DFT results

Calculations on dissolved Ir in WC (P-6m2) (rich limits set by the pure elements or spontaneous vacancies, ignoring other compounds) with RPBE on r²SCAN geometries (remark: the same calculation in r2SCAN missed its lab check; this route is in doubt) yield an equilibrium E_a for C-vacancy-assisted diffusion from the ground-state site, W-rich of 9.96 eV and a Q (V_C mechanism, equilibrium, C-rich, from the most stable site) of 11.18 eV.

With r2SCAN, we obtain for Rh impurity in cubic titanium carbide (Fm-3m, #225) (rich limits set by the pure elements or spontaneous vacancies, ignoring other compounds) (remark: this method missed its lab check) an equilibrium E_a for C-vacancy-assisted diffusion from the ground-state site, Ti-rich of 3.87 eV and a Q (V_C mechanism, equilibrium, C-rich, from the most stable site) of 6.27 eV.

Calculations on Be impurity in cubic tantalum carbide (Fm-3m, #225) (rich limits set by the pure elements or spontaneous vacancies, ignoring other compounds) with PBEsol on r²SCAN geometries (remark: the same calculation in r2SCAN missed its lab check) yield an equilibrium E_a for C-vacancy-assisted diffusion from the ground-state site, Ta-rich of 2.69 eV and a Q (V_C mechanism, equilibrium, C-rich, from the most stable site) of 3.27 eV.